{"compound": "hydroxylated α-Al2O3(0001) (15.3 nm⁻² bridging OH) with 10.2 nm⁻² of the OH exchanged for Br", "system": "removal of one surface atom as AlBr3(g), 1.37 nm^2 surface supercell", "method": "RPBE//r2SCAN+rVV10", "remark": "not checked against measurements; a rebuilt layer, which a real surface needn't reach; an upper bound", "removal energy (at the easiest site found, with any ligands taken from the surface) [eV]": -0.08}
{"compound": "first activated complex formed when an aqueous HF2⁻ ion breaks the gallium–nitrogen bond of the GaN model compound Ga(NH2)2(NH3)-NHGa(NH2)2(NH3)", "system": "3 further explicit waters, etchant at 1 mol/L, a path on which the metal first binds the new group; at this point: Ga-F forms", "method": "B3LYP-D4/C-PCM", "Ga-N distance (bond to the leaving group) [Å]": 2.040, "magnitude of the imaginary frequency [cm-1]": 122, "Ga-F distance (forming bond) [Å]": 2.560, "angle between the forming bond and the bond to the leaving group [degrees]": 94}
{"compound": "the gas-phase reaction Cu(C5Me5) → Cu + C5Me5", "method": "PBE0-D3(BJ)", "remark": "not checked against measurements", "reaction entropy at 298 K and 1 bar [J/(mol K)]": 141}
{"compound": "clean rhodium (111) surface", "system": "ordered monolayer of the alcohol C4H10O (R-OH → RO* + ½ H2, R = butyl), coverage 5.36 molecules nm⁻², 1 per surface cell", "method": "rev-vdW-DF2", "number of gauche bonds in the tails [per cell]": 0, "mean number of bonds to the surface [per molecule]": 2, "mean bond length from the molecule's O to the surface's Rh [Å]": 2.12}
{"compound": "amorphous gallium zinc oxide with an atomic Ga:Zn ratio of 1:2", "system": "O atom (bonded to 1 Ga and 3 Zn; 3.26 Å from the defect) at interstitial H (charge +1; as a hydroxyl; nearest metals Zn at 2.3 Å, Zn at 2.4 Å, Ga at 2.6 Å, Zn at 2.7 Å and Zn at 3.1 Å)", "method": "r2SCAN", "remark": "not checked against measurements; a learned potential made the glass; includes a lasting rearrangement of the glass; without the cell's charged background, about 0.2 eV higher per unit of positive charge; with the core hole its sign may differ", "initial-state O 1s binding-energy shift (relative to its element's mean in the defect-free film) [eV]": 0.48, "initial-state O 1s binding-energy shift (relative to the same atom without the defect) [eV]": 0.37}
{"compound": "InAl3P4", "space_group": "P-43m, #215", "system": "Mo_i, chemically ordered alloy", "method": "HSE06", "remark": "a lower state may be missing; this method missed its lab check on levels", "zero phonon line (hole capture at charge 0) [eV]": 1.27, "relaxation energy (hole capture at charge 0) [eV]": 0.17, "mean phonon energy (hole capture at charge 0) [meV]": 42, "lower bound on the Huang Rhys factor (hole capture at charge 0)": 4.2, "classical barrier to nonradiative capture (hole capture at charge 0) [eV]": 1.72, "emission peak if radiative (hole capture at charge 0) [eV]": 1.09}
{"compound": "MoN", "space_group": "Pnma", "system": "Os on N's site", "method": "optB86b-vdW on r2SCAN geometries", "remark": "not checked against measurements; the perfect host can distort, which makes this less sure", "solution energy (against bulk Os and N2) [eV]": 8.00}
{"compound": "AlHF2* dissociation to AlF2* + H* at the (111) surface of platinum", "method": "r2SCAN+rVV10//rev-vdW-DF2", "remark": "this method puts whole depositions too far uphill", "reaction energy (each species adsorbed separately) [eV]": -1.82}
{"compound": "OH–Si(111) with one OH on every atop site", "system": "band of the O-H stretch of OH bonded to Si (3 modes per cell) at the reacting site after the step O-H* + HfCl4 → O-HfCl3* + HCl, supercell cross-section 1.2 nm²", "method": "PBEsol", "remark": "not checked against measurements; an idealized termination; the product may have lower forms", "infrared intensity (per cell, field normal to the surface) [km/mol]": 44}
{"compound": "trinickel silicide (Ni3Si)", "space_group": "Pm-3m, #221", "system": "Ti_Ni", "method": "r2SCAN", "remark": "not checked against measurements", "solution energy (against bulk Ti and bulk Ni) [eV]": -0.10}
{"compound": "W", "space_group": "Im-3m", "system": "(533) surface, unreconstructed, vicinal to (211)", "method": "LDA on rescaled PBEsol geometries", "remark": "not checked against measurements", "surface energy [J/m²]": 3.95, "experiment": "W (Im-3m): mean surface energy 2.9 J/m² (crystal-vapour)"}
{"compound": "titanium disilicide (TiSi2)", "space_group": "Cmcm, #63", "system": "Au_Ti", "method": "r2SCAN", "Bader charge of Au [e]": -1.12, "magnetic moment of Au [μB]": 0, "relaxation volume [Å³]": 12.0, "shortest Au-Si distance [Å]": 2.34, "shortest Au-Ti distance [Å]": 2.95}
{"compound": "anatase titania", "system": "Co_Ti, charge -2, spin 3/2, about C2 symmetry, nucleus: Co with 6 O at 2.02 to 2.13 Å, part of the defect and with the most spin", "method": "r2SCAN on HSE06 geometries", "remark": "transition-metal guests' couplings missed their lab check; the orbital term is left out, and may be large; in a test radical the isotropic part was over 25% off the all-electron value", "isotropic ⁵⁹Co hyperfine coupling a [MHz]": -146, "axial ⁵⁹Co hyperfine coupling b (A∥ = a + 2b) [MHz]": 24.5}
{"compound": "4H-silicon carbide", "space_group": "P6_3mc, #186", "system": "pair made of a vanadium substitutional on silicon and a carbon interstitial, 4H polytype, charge +1, spin 1, on the quasi-cubic site of Si, about C3v symmetry, nucleus: C with 1 C at 1.32 Å and 3 Si at 1.92 Å, 3.07 Å from the atom with the most spin", "method": "r2SCAN on HSE06 geometries", "remark": "the ground state is unsure; in a test radical the isotropic part was over 25% off the all-electron value", "isotropic ¹³C hyperfine coupling a [MHz]": -1.38, "axial ¹³C hyperfine coupling b (A∥ = a + 2b) [MHz]": -1.90}
{"compound": "HfSiO4", "space_group": "I41/amd", "system": "Si on Hf's site next to Si on Hf's site, charge +3, spin 3/2, about C1 symmetry, nucleus: Hf with 8 O at 2.04 to 2.33 Å, 4.05 Å from the atom with the most spin", "method": "HSE06", "net spin on the atom (in its Voronoi cell) [electrons]": -0.019, "net s spin on the atom (in its PAW sphere) [electrons]": -0.001, "net p spin on the atom (in its PAW sphere) [electrons]": -0.001, "net d spin on the atom (in its PAW sphere) [electrons]": -0.018}
{"compound": "bilayer GaS (parallel orientation) at sliding coordinate 0.5 (0 = AbbA BccB, 1 = AbbA CaaC)", "system": "compressive normal stress of 1 GPa across the layers, letters run bottom to top, capital letters denote anions", "method": "LDA", "remark": "not checked against measurements", "energy (enthalpy) relative to AbbA BccB stacking [meV per unit cell]": 21.92, "interlayer spacing between the facing atomic planes [Å]": 2.982}